Computed values

Within PBEsol+SOC, Co2CuIn (P4/mmm) is found to have a magnetic moment per atom of 0.68 Bohr magnetons per atom.